Computed values

Fe2BeSi in I4/mmm by DFT (r2SCAN) -> nearest neighbours (Fe–Be) 2.35 Å, nearest neighbours (Fe–Si) 2.35 Å
Ba2YGaTe5 in Cmc21 by r2SCAN+rVV10 -> nearest neighbours (Ga–Te) 2.58 Å, nearest neighbours (Y–Te) 2.99 Å, nearest neighbours (Ba–Te) 3.42 Å